[dielectric-dependent PBE0] amorphous P0.9Sc0.1O2.4 on 4H-SiC (remark: a learned potential made the glass): calculated energy gap of the insulator = 9.117 eV